First-principles data

TASK predicts that a sheet of CaPb2O2Cl2 has an ionization energy of 6.4 eV.

SevenNet-0 (machine-learned potential) predicts that Mg at the Mn position in tetragonal Al<sub>2</sub>FeMnRh<sub>4</sub> (No. 123) (1 in every 4 substituted) has a substitution energy of -1.2 eV.

r²SCAN predicts that Cu at the Si position in 3C-silicon carbide (No. 216) (1 in every 27 substituted) has a lattice constant a of 4.363 Å, a mean distance from the doped site to its 4 nearest neighbours of 2.004 Å and a change in volume per atom of 0.472 %.

r²SCAN predicts that Sc at the Zn position in chalcopyrite-type zinc silicon phosphide (1 in every 8 substituted) has a lattice constant a of 5.430 Å, a lattice constant c of 10.43 Å, a mean distance from the doped site to its 4 nearest neighbours of 2.514 Å and a change in volume per atom of 1.853 %.

TM predicts that a (001)-oriented film of Ag<sub>2</sub>Co<sub>2</sub>Cu (thickness t ≈ 11 Å (ordered-cell indices), In substitution at the outermost Ag sites) has a magnetic moment of 0.7 μB per atom.

optB88-vdW predicts that Y2CuGa (P4/mmm) has a density of states within about 0.4 eV of the Fermi level of 0.745 states/eV per atom.

rev-vdW-DF2 predicts that Hg at the In position (site 1 of 4) in rhombohedral Al<sub>3</sub>AsIn<sub>4</sub>P<sub>6</sub> (No. 160) (1 in every 12 substituted) (remark: doubtful: it includes the strain energy of another functional's geometry) has a substitution energy of 1.4 eV.

HSE06 gives the (100) surface of Ba8Ca (I4/mmm) (6.4 Å film) a density of states within about 0.2 eV of the Fermi level of 1.647 states/eV per atom.

HISS gives the (010) surface plane of monoclinic F<sub>3</sub>InTl (No. 12) (4.4-Å-thick slab) (remark: doubtful: it includes the strain energy of another functional's geometry) a surface energy of 0.2 J/m².

HSE06 gives a neutral Hg self-interstitial in tetragonal ordered HgS<sub>0.5</sub>Se<sub>0.5</sub> (No. 122) (32 atoms/cell) a calculated widest gap near the Fermi level of 0.613 eV and a calculated gap between filled and empty levels of 0.613 eV.

r²SCAN predicts that SrPt6Ga4 (P-6m2) has a lattice constant a of 7.321 Å and a lattice constant c of 3.965 Å.

HSE06 predicts that the (11-20) surface of InAl4P3Sb2 (R3m) (8.2 Å film) has a calculated band gap of 1.5 eV.